Simulation summary

TiNb (P4/nmm), (001) surface, 6.4 Å film; PET-OMAD-S (machine-learned potential); surface energy γ 1.61 J/m2
BaMo3Se3 (P63/m, hexagonal), (10-10) face, slab thickness = 7.7 Å; r2SCAN+D3(BJ)-ATM; work function φ 2.52 eV
Ti2AgAl3 (Cmmm, orthorhombic), (010) face, slab thickness = 12.4 Å; r2SCAN meta-GGA; work function φ 4.18 eV
Mg4HfSnO8 (F-43m, cubic), substitutional bismuth impurity at the tin site, 1 of 4 replaced; HSE06 hybrid DFT; calculated widest band gap in the vicinity of the Fermi level 1.516 eV; calculated ε(lowest unoccupied) − ε(highest occupied) 1.321 eV; net spin magnetic moment per cell 1 μ_B; largest single-site spin moment (m_max) 0.181 μ_B
Tl2WCl4Br2 (C2/m, monoclinic), (110) face, slab thickness = 11.4 Å; PET-OMat-S (machine-learned potential); surface energy γ 0.02 J/m2
Ag2S3 (Fdd2, orthorhombic), (100) face, slab thickness = 9.0 Å; WC; electron affinity 4.72 eV
ordered MgS0.2Se0.8 (Immm, orthorhombic), (010) face, slab thickness = 8.1 Å; PET-OMat-S (machine-learned potential); surface energy γ 0.33 J/m2
Ni2AuSn2 (P3m1, trigonal), neutral antisite nickel on the gold sublattice, 30-atom supercell; rMS-RPBEl; DOS within ~0.4 eV of EF 0.423 states/eV per atom
Hf3ZrC2N2 (C2/m), (010) surface, 6.5 Å film; r2SCAN meta-GGA; surface energy γ 3.34 J/m2
fcc Ir (Fm-3m, cubic), (311) face, slab thickness = 6.9 Å; DFT-LDA; DOS within ~0.2 eV of EF 1.300 states/eV per atom
ordered Hf0.2Zr0.8C (I4/mmm, tetragonal), (110) face, slab thickness = 9.3 Å; r2SCAN+SOC (remark: doubtful: it includes the strain energy of another functional's geometry); surface energy γ 1.77 J/m2
Ta2W, (001) film, ~10 Å thick, outermost Ta replaced by Ti; DFT (PBEsol); average nearest-neighbor distance 2.710 Å; thickness between the outermost atoms 7.713 Å; distance from a substituent to the closest unsubstituted atom of the slab 2.678 Å